Simulation summary

the study of doping limits (r²SCAN+rVV10, against HSE06's band edges) run on Ca4Sb2Te (space group I-42d) finished: E_CBM − E_pin for n-type doping = 0.93 eV, p-type pinning energy relative to the VBM = -0.05 eV, lesser of the p-type doping limit above EV and the n-type doping limit below EC = -0.05 eV
the study of doping limits (r²SCAN, against HSE06's band edges) run on strontium hafnium oxide (Sr2HfO4) (space group P4_2/ncm) finished: E_CBM − E_pin for n-type doping = -0.04 eV, p-type pinning energy relative to the VBM = 0.95 eV
the study of doping limits (r²SCAN+rVV10, against HSE06's band edges) run on ordered Hg0.5Cd0.5Te (space group P-4m2) finished: E_CBM − E_pin for n-type doping = -0.30 eV, p-type pinning energy relative to the VBM = -0.21 eV, lesser of the p-type doping limit above EV and the n-type doping limit below EC = -0.30 eV
the study of doping limits (r²SCAN+rVV10, against HSE06's band edges) run on scandium indium telluride (ScInTe3) (space group Cmc2_1) finished: E_CBM − E_pin for n-type doping = 0.02 eV, p-type pinning energy relative to the VBM = -0.22 eV, max(n-type doping limit below CBM, p-type doping limit above VBM) = 0.02 eV
the study of doping limits (r²SCAN+rVV10, against HSE06's band edges) run on barium silver tin sulfide (BaAg2SnS4) (space group I222) finished: E_CBM − E_pin for n-type doping = 0.709 eV, p-type pinning energy relative to the VBM = -0.90 eV
the study of doping limits (r²SCAN+rVV10, against HSE06's band edges) run on zirconium selenide (ZrSe2) (space group R-3m) finished: E_CBM − E_pin for n-type doping = -0.86 eV, p-type pinning energy relative to the VBM = 0.34 eV
the study of doping limits (r²SCAN, against HSE06's band edges) run on scandium carbide (Sc4C3) (space group I-43d) finished: E_CBM − E_pin for n-type doping = -0.26 eV, p-type pinning energy relative to the VBM = -0.43 eV
the study of doping limits (r²SCAN+rVV10, against HSE06's band edges) run on Cu2CdSnTeSe3 (space group Cm) finished: E_CBM − E_pin for n-type doping = 0.10 eV, p-type pinning energy relative to the VBM = 0.02 eV, lesser of the p-type doping limit above EV and the n-type doping limit below EC = 0.02 eV